Computed values

Zr2CN (R-3m), (10-10) surface, 4.7 Å film by PBEsol => nearest-neighbor distance averaged over all atoms 2.111 angstrom, slab thickness between the outermost nuclei 4.703 angstrom, shortest interatomic distance 2.012 angstrom
half-Heusler YAuPb(110) surface, 11.9 Å film by PBEsol => DOS within ~0.2 eV of E_F 0.457 states/eV per atom
tetragonal Ga5AsSb4 (I-4, tetragonal) by MACE-MPA-0 (machine-learned potential) => ΔE_f -0.19 eV atom⁻¹
monoclinic Ba2BiPbO6 (C2/m, monoclinic) by SevenNet-l3i5 (machine-learned potential) => modulus of rigidity (Hill average) 42.22 GPa, Hill-averaged Young's modulus 111.4 GPa, highest Gamma-point phonon wavenumber of the calculated cell 460.1 cm^-1, ΔE_mix vs. C2/m BaBiO3 and C2/m BaPbO3 -7.948 meV/atom, Hill-averaged Poisson ratio 0.319, polycrystalline longitudinal sound velocity 4.530 km s⁻¹
B1 PbS(001) surface, 18.1 Å film by r2SCAN+rVV10 => valence band maximum below the vacuum level 4.59 eV; vs measured: PbS (Fm-3m): ionisation energy = 5 eV (photoemission threshold)
sederholmite (NiSe), Co substitutional on Ni, 1 in 16 by PBEsol => lattice parameter a 3.643 angstrom, unit cell dimension c 5.109 angstrom, avg. dopant–NN distance (8 neighbors) 2.464 angstrom, relative variation of the volume per atom -0.333 %
orthorhombic In2GaAs2Sb(010) surface (Imm2, orthorhombic), 12.9 Å film by r2SCAN => valence band maximum below the vacuum level 4.75 eV
cubic KNa3 (Fm-3m, cubic) by PBEsol (remark: doubtful) => ΔH_mix from the Im-3m end members K and Na 17.74 meV/atom
monoclinic Si8C7Ge (Pm, monoclinic), B substitutional on C (site 7 of 7), 14.3% B by LAK (remark: doubtful) => DOS within ~0.4 eV of E_F 0.038 states/eV per atom
WMoS4, Ga substituting for W in a sheet, 25% Ga by HSE06 (remark: doubtful) => theoretical largest energy gap near the Fermi level 0.652 eV, net spin magnetic moment per cell 1 μ_B
orthorhombic ZrTa2C3(001) surface (Immm, orthorhombic), 9.6 Å film by SevenNet-l3i5 (machine-learned potential) => surface energy 2.94 J m⁻²
monoclinic Ni3Al4 (C2/m, monoclinic) by EAM (force field) (remark: without LO-TO splitting) => top zone-centre optical mode 374 cm^-1
hexagonal ZrMoP2(11-20) surface (P-6m2, hexagonal), 6.6 Å film by PBEsol => surface energy 2.30 J m⁻²
MgZnO2 (R-3m), (10-10) surface, 4.4 Å film by PBE => valence band maximum below the vacuum level 4.17 eV
trigonal Cd3Se2Te (P3m1, trigonal) by PBE => lattice parameter a 4.485 angstrom, unit cell dimension c 10.98 angstrom, calculated density 5.405 g/cc, nearest-neighbor distance averaged over all atoms 2.711 angstrom, shortest interatomic distance 2.678 angstrom
monoclinic AlIn2Ga3P6 (Cm, monoclinic) by PBE => hole effective mass m_h* harmonically averaged over directions 0.219 mₑ
L11 NiCu (R-3m), (10-10) surface, 4.3 Å film by PW91 => workfunction 4.73 eV
cristobalite SiO2(100) surface (P41212, tetragonal), 7.6 Å film by LDA (remark: doubtful: it includes the strain energy of another functional's geometry) => surface energy 0.43 J m⁻²; vs measured: SiO2 (amorphous): mean surface energy = 0.27 J/m² (surface enthalpy)
tetragonal Zr2Si(101) surface (I4/mcm, tetragonal), 6.2 Å film by PET-MAD-S 1.6 (machine-learned potential) => surface energy 2.03 J m⁻²
monoclinic HfZrS4 (C2/m, monoclinic), freestanding sheet, 1 layer by optB88-vdW => ΔE_f -1.76 eV atom⁻¹
CoNiSi2 (Pmm2), (110) surface, 4.3 Å film by PBEsol => DOS within ~0.2 eV of E_F 0.782 states/eV per atom, largest local magnetic moment (spin contribution) 0.000 μ_B
Th2S3-type Ti2O3 by LDA (remark: doubtful: it includes the strain energy of another functional's geometry) => ΔE_f -3.32 eV atom⁻¹; vs measured: Ti2O3 (R-3c): formation enthalpy = -1520.8 kJ/mol, or -3.1525 eV/atom (298 K)
trigonal InGa2P3 (P3m1, trigonal), Cd substitutional on Ga (site 1 of 2), 1 in 8 by WC (remark: doubtful: it includes the strain energy of another functional's geometry) => substitution energy E_sub 1.27 eV
rhombohedral MgZnSSe(11-20) surface (R3m, rhombohedral), 8.0 Å film by r2SCAN => CBM depth below vacuum 3.26 eV
orthorhombic Si2N2O(110) surface (Cmc21, orthorhombic), 14.1 Å film by PBEsol => theoretical minimum direct band gap 3.937 eV
PbSnBr2I2 (R3m), neutral Br-on-I antisite (next to 3 Sn), 24-atom cell, from the pure elements by MACE-MPA-0 (machine-learned potential) (remark: doubtful: it includes the strain energy of another functional's geometry) => defect formation enthalpy ΔH_f -0.45 eV
triclinic Mn4Al11, Cr substitutional on Mn (site 1 of 2), 1 in 8 by MACE-MPA-0 (machine-learned potential) => substitution energy E_sub 0.52 eV
Ti2Ga (P63/mmc), (10-10) surface, 7.8 Å film by PBEsol => workfunction 3.93 eV
Ge2Si (P3m1), neutral Ge vacancy (next to 1 Ge and 3 Si), 24-atom cell by PBEsol => theoretical electronic gap between occupied and empty levels 0.000 eV
ε-InSe (P-6m2, hexagonal), freestanding sheet, 2 layers by rSCAN => valence band maximum below the vacuum level 5.96 eV
B1 SrSe by PBEsol => modulus of rigidity (Hill average) 29.21 GPa, Hill-averaged Young's modulus 72.18 GPa, elastic stiffness constant C11 106.9 GPa, elastic stiffness constant C12 14.70 GPa, elastic stiffness constant C44 21.34 GPa, Hill-averaged Poisson ratio 0.235
B2 RhAl (Pm-3m), (110) surface, 8.5 Å film by optB86b-vdW => workfunction 5.00 eV